Calculated properties

amorphous Ga-Zn oxide (Ga:Zn = 1:2), O atom (bonded to 1 Ga and 2 Zn; 3.07 Å from the defect) at interstitial H (charge -1; as H on metal; nearest metals Zn at 1.7 Å, Zn at 1.8 Å, Zn at 2.7 Å, Zn at 3.0 Å and Zn at 3.3 Å); HSE06 on r2SCAN geometries (remark: such values missed their lab check; a learned potential made the glass; usually not the lowest form at this charge; includes a lasting rearrangement of the glass); ¹⁷O C_Q: 4.96 MHz
glassy In2O3, O atom (bonded to 3 In; 2.65 Å from the defect) at an O vacancy with one H 2.5 Å away (charge -1; as H on metal; the missing O was bonded to 3 In; the metals nearest to the vacant site are In at 1.7 Å, In at 2.0 Å, In at 2.5 Å, In at 3.3 Å and In at 4.0 Å); r2SCAN (remark: such values missed their lab check; a learned potential made the glass; it may ionize in a larger cell; metals trap two of the electrons, and in HSE06 such forms are almost never as stable as charge +1); ¹⁷O C_Q: 5.28 MHz; electric-field-gradient (EFG) asymmetry η: 0.84
amorphous In-Ga mixed oxide with a molar In-to-Ga ratio of 1:2, O atom (bonded to 1 In and 2 Ga; 3.64 Å from the defect) at an O vacancy (charge 0; the missing O was bonded to 2 In and 2 Ga; nearest metals In at 1.8 Å, Ga at 2.1 Å, Ga at 2.1 Å, In at 2.6 Å and Ga at 3.3 Å); r2SCAN (remark: such values missed their lab check; a learned potential made the glass); ¹⁷O C_Q: 6.85 MHz; electric-field-gradient (EFG) asymmetry η: 0.22
amorphous In-Zn mixed oxide with a molar In-to-Zn ratio of 5:1, O atom (bonded to 2 In and 1 Zn at 1.95 to 2.09 Å), no defects, quench #5; r2SCAN (remark: such values missed their lab check; a learned potential made the glass); ¹⁷O C_Q: 4.50 MHz; electric-field-gradient (EFG) asymmetry η: 0.19
amorphous In-Zn mixed oxide with a molar In-to-Zn ratio of 1:2, O atom (bonded to 1 In and 3 Zn; 2.99 Å from the defect) at interstitial H (charge -1; as H on metal; nearest metals Zn at 1.7 Å, In at 2.0 Å, Zn at 2.7 Å, In at 2.8 Å and Zn at 2.9 Å); HSE06 on r2SCAN geometries (remark: such values missed their lab check; a learned potential made the glass; usually not the lowest form at this charge; includes a lasting rearrangement of the glass); ¹⁷O C_Q: -2.55 MHz
low-density amorphous InGaZnO4 (5.53 g/cm³), O atom (bonded to 1 Ga and 2 Zn; 2.76 Å from the defect) at two interstitial H from a split H2 (charge 0; as one H on metal and a hydroxyl; the metals nearest to either H are Zn at 1.7 Å, Zn at 1.7 Å, Zn at 2.3 Å, Ga at 2.4 Å and Ga at 2.6 Å); HSE06 on r2SCAN geometries (remark: such values missed their lab check; a learned potential made the glass); ¹⁷O C_Q: 4.88 MHz
amorphous In-Ga mixed oxide with a molar In-to-Ga ratio of 1:1, O atom (bonded to 3 In; 2.20 Å from the defect) at interstitial H (charge +1; as a hydroxyl; nearest metals In at 2.6 Å, In at 2.6 Å, In at 3.0 Å, In at 3.4 Å and In at 3.4 Å); LAK on r2SCAN geometries (remark: such values missed their lab check; a learned potential made the glass; the sign means little, as η is near 1); ¹⁷O C_Q: -2.64 MHz
amorphous In-Zn mixed oxide with a molar In-to-Zn ratio of 2:1, O atom (bonded to 4 In at 2.12 to 2.22 Å), no defects, quench #7; HSE06 on r2SCAN geometries (remark: such values missed their lab check; a learned potential made the glass); ¹⁷O C_Q: 3.47 MHz
amorphous In-Zn mixed oxide with a molar In-to-Zn ratio of 1:5, O atom (bonded to 1 In and 3 Zn; 3.46 Å from the defect) at an O vacancy (charge +2; the missing O was bonded to 4 Zn; nearest metals Zn at 1.7 Å, Zn at 2.4 Å, Zn at 2.7 Å, Zn at 2.9 Å and In at 3.1 Å); HSE06 on r2SCAN geometries (remark: such values missed their lab check; a learned potential made the glass; includes a lasting rearrangement of the glass); ¹⁷O C_Q: -2.57 MHz
amorphous In-Ga-Zn-O (In:Ga:Zn = 1:1:4), O atom (bonded to 2 In and 2 Zn; 2.02 Å from the defect) at interstitial H (charge +1; as a hydroxyl; nearest metals Zn at 2.4 Å, Zn at 2.5 Å, Zn at 2.5 Å, Zn at 2.7 Å and In at 3.2 Å); HSE06 on r2SCAN geometries (remark: such values missed their lab check; a learned potential made the glass); ¹⁷O C_Q: 2.94 MHz
amorphous Ga-Zn mixed oxide with a molar Ga-to-Zn ratio of 1:1, O atom (bonded to 2 Ga and 1 Zn at 1.83 to 2.02 Å), no defects, quench #7; HSE06 on r2SCAN geometries (remark: such values missed their lab check; a learned potential made the glass); ¹⁷O C_Q: 2.72 MHz
amorphous In-Ga-Zn-O (In:Ga:Zn = 2:1:2), O atom (bonded to 2 In and 1 Ga; 3.26 Å from the defect) at an O vacancy holding one H (charge +1; as H on metal; the missing O was bonded to 3 In and 1 Zn; nearest metals In at 1.8 Å, Zn at 2.0 Å, In at 2.2 Å, Ga at 3.5 Å and Zn at 3.7 Å); r2SCAN (remark: such values missed their lab check; a learned potential made the glass; includes a lasting rearrangement of the glass); ¹⁷O C_Q: 5.48 MHz; electric-field-gradient (EFG) asymmetry η: 0.43
amorphous In-Ga-Zn-O (In:Ga:Zn = 2:3:1), O atom (bonded to 4 Ga; 2.67 Å from the defect) at an O vacancy holding one H (charge +1; as H on metal; the missing O was bonded to 1 In, 2 Ga and 1 Zn; nearest metals Ga at 2.0 Å, Zn at 2.1 Å, In at 2.3 Å, Ga at 2.4 Å and Ga at 3.4 Å); HSE06 on r2SCAN geometries (remark: such values missed their lab check; a learned potential made the glass; includes a lasting rearrangement of the glass); ¹⁷O C_Q: 4.84 MHz
amorphous In-Ga-Zn-O (In:Ga:Zn = 5:1:6), O atom (bonded to 2 In and 2 Zn; 2.74 Å from the defect) at an O vacancy with one H 2.5 Å away (charge -1; as H on metal; the missing O was bonded to 3 In; the metals nearest to the vacant site are In at 1.9 Å, In at 2.2 Å, In at 2.4 Å, In at 2.5 Å and Ga at 3.6 Å); HSE06 on r2SCAN geometries (remark: such values missed their lab check; a learned potential made the glass; it may ionize in a larger cell; metals trap two of the electrons, and in HSE06 such forms are almost never as stable as charge +1; includes a lasting rearrangement of the glass); ¹⁷O C_Q: 1.22 MHz
amorphous In-Ga-Zn-O (In:Ga:Zn = 4:2:3), O atom (bonded to 1 In, 1 Ga and 1 Zn; 2.76 Å from the defect) at an O vacancy holding two H (charge 0; as two H on metals; the missing O was bonded to 1 In, 1 Ga and 2 Zn; nearest metals Ga at 1.6 Å, Zn at 1.9 Å, In at 2.5 Å, Zn at 2.7 Å and Zn at 3.4 Å); LAK on r2SCAN geometries (remark: such values missed their lab check; a learned potential made the glass); ¹⁷O C_Q: 5.69 MHz
amorphous Ga-Zn mixed oxide with a molar Ga-to-Zn ratio of 5:1, O atom (bonded to 2 Ga and 1 Zn; 3.64 Å from the defect) at interstitial H (charge -1; as a hydroxyl; nearest metals Ga at 2.4 Å, Ga at 2.5 Å, Ga at 2.6 Å, Ga at 2.6 Å and Ga at 2.9 Å); r2SCAN (remark: such values missed their lab check; a learned potential made the glass; metals trap two of the electrons; includes a lasting rearrangement of the glass); ¹⁷O C_Q: 4.49 MHz; electric-field-gradient (EFG) asymmetry η: 0.19
amorphous In-Ga oxide (In:Ga = 2:1), O atom (bonded to 3 In and 1 Ga; 3.03 Å from the defect) at an O vacancy holding two H (charge +2; as one H on metal and a hydroxyl; the missing O was bonded to 2 In and 2 Ga; nearest metals Ga at 1.8 Å, Ga at 1.9 Å, In at 2.7 Å, In at 3.2 Å and Ga at 3.5 Å); HSE06 on r2SCAN geometries (remark: such values missed their lab check; a learned potential made the glass; includes a lasting rearrangement of the glass); ¹⁷O C_Q: 1.41 MHz
amorphous Ga-Zn mixed oxide with a molar Ga-to-Zn ratio of 1:5, O atom (bonded to 4 Zn; 3.72 Å from the defect) at interstitial H (charge +1; as a hydroxyl; nearest metals Zn at 2.4 Å, Zn at 2.5 Å, Zn at 2.5 Å, Zn at 2.6 Å and Zn at 2.6 Å); HSE06 on r2SCAN geometries (remark: such values missed their lab check; a learned potential made the glass); ¹⁷O C_Q: 2.20 MHz
amorphous In-Ga-Zn-O (In:Ga:Zn = 4:1:1), O atom (bonded to 2 In and 1 Ga; 2.96 Å from the defect) at an O vacancy holding one H (charge +1; as H on metal; the missing O was bonded to 3 In and 1 Zn; nearest metals In at 2.2 Å, In at 2.3 Å, Zn at 2.5 Å, In at 2.6 Å and Ga at 3.3 Å); r2SCAN (remark: such values missed their lab check; a learned potential made the glass); ¹⁷O C_Q: 3.75 MHz; electric-field-gradient (EFG) asymmetry η: 0.38
amorphous In-Zn mixed oxide with a molar In-to-Zn ratio of 1:1, O atom (bonded to 3 In and 1 Zn; 3.47 Å from the defect) at an O vacancy (charge +2; the missing O was bonded to 3 In and 1 Zn; nearest metals In at 2.0 Å, Zn at 2.2 Å, In at 2.4 Å, In at 2.5 Å and In at 3.5 Å); r2SCAN (remark: such values missed their lab check; a learned potential made the glass); ¹⁷O C_Q: 1.68 MHz; electric-field-gradient (EFG) asymmetry η: 0.73
amorphous In-Ga oxide (In:Ga = 1:5), O atom (bonded to 3 Ga; 3.21 Å from the defect) at an O vacancy with two H 4.2 and 7.2 Å away (charge +2; as one H on metal and a hydroxyl; the missing O was bonded to 3 Ga; the metals nearest to the vacant site are Ga at 1.9 Å, Ga at 2.2 Å, Ga at 2.3 Å, Ga at 3.0 Å and Ga at 3.0 Å); HSE06 on r2SCAN geometries (remark: such values missed their lab check; a learned potential made the glass); ¹⁷O C_Q: 4.41 MHz
amorphous In-Ga-Zn-O (In:Ga:Zn = 3:1:2), O atom (bonded to 3 In and 2 Zn; 4.00 Å from the defect) at an O vacancy holding one H (charge -1; as H on metal; the missing O was bonded to 1 In and 2 Zn; nearest metals Zn at 1.8 Å, In at 1.9 Å, Zn at 1.9 Å, In at 3.1 Å and Ga at 3.5 Å); r2SCAN (remark: such values missed their lab check; a learned potential made the glass; it may ionize in a larger cell; metals trap two of the electrons, and in HSE06 such forms are almost never as stable as charge +1; the sign means little, as η is near 1); ¹⁷O C_Q: 1.89 MHz; electric-field-gradient (EFG) asymmetry η: 0.93
glassy Ga2O3, O atom (bonded to 3 Ga; 1.94 Å from the defect) at an O vacancy (charge +2; the missing O was bonded to 3 Ga; nearest metals Ga at 1.9 Å, Ga at 2.1 Å, Ga at 2.4 Å, Ga at 3.5 Å and Ga at 3.5 Å); LAK on r2SCAN geometries (remark: such values missed their lab check; a learned potential made the glass); ¹⁷O C_Q: 5.53 MHz
amorphous In-Ga-Zn-O (In:Ga:Zn = 1:2:1), O atom (bonded to 2 In, 1 Ga and 1 Zn; 2.96 Å from the defect) at an O vacancy with one H 3.9 Å away (charge -1; as H on metal; the missing O was bonded to 1 In and 2 Ga; the metals nearest to the vacant site are In at 1.4 Å, Ga at 1.7 Å, Zn at 2.2 Å, Ga at 2.8 Å and Zn at 3.6 Å); r2SCAN (remark: such values missed their lab check; a learned potential made the glass; metals trap two of the electrons, and in HSE06 such forms are almost never as stable as charge +1; the sign means little, as η is near 1); ¹⁷O C_Q: -2.48 MHz; electric-field-gradient (EFG) asymmetry η: 0.98
amorphous In-Ga-Zn-O (In:Ga:Zn = 1:4:1), O atom (bonded to 1 In and 2 Ga; to 1 In, 1 Ga and 1 Zn without the defect; 1.41 Å from the defect) at interstitial H (charge -1; as a hydroxyl; nearest metals Ga at 2.3 Å, Ga at 2.5 Å, Ga at 2.5 Å, Ga at 2.9 Å and In at 3.3 Å); HSE06 on r2SCAN geometries (remark: such values missed their lab check; a learned potential made the glass; metals trap two of the electrons, and in HSE06 such forms are almost never as stable as charge +1; includes a lasting rearrangement of the glass); ¹⁷O C_Q: -3.31 MHz
amorphous Ga-Zn mixed oxide with a molar Ga-to-Zn ratio of 2:1, O atom (bonded to 2 Ga and 2 Zn; 3.73 Å from the defect) at an O vacancy holding two H (charge 0; as two H on metals; the missing O was bonded to 2 Ga and 1 Zn; nearest metals Ga at 1.7 Å, Ga at 1.9 Å, Zn at 2.0 Å, Zn at 3.0 Å and Ga at 3.1 Å); LAK on r2SCAN geometries (remark: such values missed their lab check; a learned potential made the glass); ¹⁷O C_Q: 2.69 MHz
amorphous In-Ga-Zn-O (In:Ga:Zn = 10:1:1), O atom (bonded to 3 In; 3.00 Å from the defect) at interstitial H (charge -1; as a hydroxyl; nearest metals In at 2.7 Å, In at 2.8 Å, Zn at 2.9 Å, In at 3.2 Å and In at 3.3 Å); LAK on r2SCAN geometries (remark: such values missed their lab check; a learned potential made the glass; it may ionize in a larger cell; metals trap two of the electrons, and in HSE06 such forms are almost never as stable as charge +1); ¹⁷O C_Q: 3.70 MHz
amorphous In-Ga-Zn-O (In:Ga:Zn = 3:2:1), O atom (bonded to 2 In and 1 Ga at 1.86 to 2.12 Å), no defects, quench #3; HSE06 on r2SCAN geometries (remark: such values missed their lab check; a learned potential made the glass); ¹⁷O C_Q: 6.31 MHz
amorphous In-Ga-Zn-O (In:Ga:Zn = 2:1:3), O atom (bonded to 1 In and 3 Zn; 3.69 Å from the defect) at interstitial H (charge -1; as a hydroxyl; nearest metals Zn at 2.5 Å, Zn at 2.6 Å, In at 2.8 Å, Ga at 3.0 Å and In at 3.2 Å); r2SCAN (remark: such values missed their lab check; a learned potential made the glass; it may ionize in a larger cell; metals trap two of the electrons, and in HSE06 such forms are almost never as stable as charge +1; includes a lasting rearrangement of the glass); ¹⁷O C_Q: -2.02 MHz; electric-field-gradient (EFG) asymmetry η: 0.46
amorphous In-Ga-Zn oxide (In:Ga:Zn = 3:1:1), O atom (neighbours In at 2.08 Å (which has 4 O), In at 2.26 Å (4 O), In at 2.26 Å (6 O); 2.29 Å from the defect) at an O vacancy (charge 0; the missing O was bonded to 4 In; nearest metals In at 1.8 Å, In at 1.9 Å, In at 2.3 Å, In at 2.8 Å and Zn at 3.8 Å); LAK on r2SCAN geometries (remark: such values missed their lab check; a learned potential made the glass; the structure isn't a minimum in HSE06; includes a lasting rearrangement of the glass); ¹⁷O C_Q: 5.98 MHz; electric-field-gradient (EFG) asymmetry η: 0.37